With rev-vdW-DF2, we obtain for acetylacetone (enol) adsorbed on bare ZrN(100) (coverage 0.73 per nm², intact) a d_min(O_ads-Zr_surf) of 2.14 Å.